Compound; Symmetry; Case; Theory; Remark; Result
cubic C; No. 227; substitutional Hf, μi = μi(pure element) for every species; rev-vdW-DF2 with HSE06 band edges; "not converged with the cell's size; not checked against measurements"; "E_form (EF at midgap) 13.20 eV; most stable charge state with the Fermi level at midgap 0.00 e"
monoclinic HfZrO₄; No. 4; substitutional N on the O site, ordered alloy, substitution at a 2a site surrounded by 2 zirconium, 1 hafnium and 1 oxygen atoms on average 2.21 Å away, grown to best favour this substitution, with nitrogen and oxygen chemical potentials of -1.03 and -4.13 eV referenced to the pure elements; r2SCAN with HSE06 band edges; not checked against measurements; E_form (EF at midgap) 1.56 eV
2H-MoSe2; P63/mmc; Ge on Mo's site, with the pure elements as reservoirs; HSE06; "a hybrid suits this metal reservoir poorly; not checked against measurements"; "E_form (EF at midgap) 4.30 eV; most stable charge state with the Fermi level at midgap -1 e; E_form at the VBM (q = 0) 4.56 eV; E_form at the VBM (q = -1) 5.01 eV; E_form at the VBM (q = -2) 5.97 eV"
wurtzite CdSe; No. 186; substitutional C on the Se site, μi = μi(pure element) for every species; rev-vdW-DF2 with HSE06 band edges; not checked against measurements; "E_form (EF at midgap) 5.90 eV; most stable charge state with the Fermi level at midgap -1 e"
MgO; -; substitutional Hf on the Mg site, μi = μi(pure element) for every species; HSE06; "a hybrid suits this metal reservoir poorly; not checked against measurements"; "E_form (EF at midgap) -0.66 eV; most stable charge state with the Fermi level at midgap 2 e; E_form at the VBM (q = +2) -7.20 eV; E_form at the VBM (q = +1) -1.67 eV; E_form at the VBM (q = 0) 4.69 eV"
orthorhombic ZrO₂; No. 29; substitutional Sn on the Zr site, μi = μi(pure element) for every species; rev-vdW-DF2 with HSE06 band edges; not checked against measurements; "E_form (EF at midgap) 5.92 eV; most stable charge state with the Fermi level at midgap 0.00 e"
4H-SiC; No. 186; substitutional Be on the Si site, Wyckoff position 2b, coordinated by 4 C at an average distance of 1.89 Å, chemical potentials referenced to the elemental phases (Δμi = 0); rev-vdW-DF2 with HSE06 band edges; "a lower state may be missing; not checked against measurements"; "E_form (EF at midgap) 2.44 eV; most stable charge state with the Fermi level at midgap -2 e"
Si; -; interstitial vanadium atom, μi = μi(pure element) for every species; r2SCAN with HSE06 band edges; a lower state may be missing; "E_form (EF at midgap) 1.55 eV; most stable charge state with the Fermi level at midgap 1 e"
FeSi-type RuSi; P213; B on Si's site, with the pure elements as reservoirs; HSE06; "an unsure finite-size correction; not checked against measurements"; "E_form (EF at midgap) 1.94 eV; most stable charge state with the Fermi level at midgap -1 e; E_form at the VBM (q = -1) 2.31 eV"
monoclinic HfO2; P21/c; interstitial Mg, with the pure elements as reservoirs; HSE06; "a lower state may be missing; not checked against measurements"; "E_form (EF at midgap) -0.09 eV; most stable charge state with the Fermi level at midgap 2 e; E_form at the VBM (q = +2) -5.77 eV; E_form at the VBM (q = +1) -0.62 eV; E_form at the VBM (q = 0) 4.55 eV"
C-type La₂O₃; -; substitutional Ge on the La site, 8a site, 6-fold coordinated by O, average neighbour distance 2.45 Å, with elemental reservoirs; HSE06; "a hybrid suits this metal reservoir poorly; not checked against measurements"; "E_form (EF at midgap) 5.86 eV; most stable charge state with the Fermi level at midgap 1 e; E_form at the VBM (q = +1) 3.39 eV; E_form at the VBM (q = -1) 9.50 eV"
wurtzite CdS; No. 186; substitutional Ge on the S site, μi = μi(pure element) for every species; r2SCAN+rVV10 with HSE06 band edges; not checked against measurements; "E_form (EF at midgap) 4.11 eV; most stable charge state with the Fermi level at midgap 0.00 e"